Computed values

[DFT (r2SCAN)] Nb2Fe3Ge (space group R-3m): formation energy from the elements = -0.2 eV per atom
[DFT (r2SCAN)] MnCu3 (space group P63/mmc): formation energy from the elements = 0.0 eV per atom
[r²SCAN+rVV10] RbCaPu2Cl8 (space group P2/m): formation energy from the elements = -2.5 eV per atom
[DFT (r2SCAN)] merwinite (Ca3MgSi2O8): formation energy from the elements = -3.3 eV per atom; vs observed: formation enthalpy -4567.7 kJ/mol, or -3.3815 eV/atom (merwinite, 298 K)
[r²SCAN+rVV10] Fr2SeCl6 (space group Fm-3m): formation energy from the elements = -1.4 eV per atom
[DFT (r2SCAN)] Y4Co4In (space group C2/m): formation energy from the elements = -0.2 eV per atom
[DFT (r2SCAN)] Ca2WO5 (space group P2_1/c): formation energy from the elements = -3.0 eV per atom
[DFT (r2SCAN)] Ca2RhGa12 (space group P4/mmm): formation energy from the elements = -0.4 eV per atom
[r²SCAN+rVV10] C10H16O5 (space group P1): formation energy from the elements = -0.4 eV per atom
[r²SCAN+rVV10] CsDyGeI6 (space group P312): formation energy from the elements = -1.2 eV per atom
[r²SCAN+rVV10] TiP2Se6 (space group Fdd2): formation energy from the elements = -0.5 eV per atom
[DFT (r2SCAN)] VNi2Zn (space group P4/mmm): formation energy from the elements = -0.2 eV per atom
[DFT (r2SCAN)] MnPd5Au2 (space group Pbam): formation energy from the elements = -0.2 eV per atom
[DFT (r2SCAN)] Zr6MoTe2 (space group P-62m): formation energy from the elements = -0.5 eV per atom
[DFT (r2SCAN)] Ba5Pt (space group Cm): formation energy from the elements = -0.3 eV per atom
[DFT (r2SCAN)] Rb2C2O4 (space group Pbam): formation energy from the elements = -1.7 eV per atom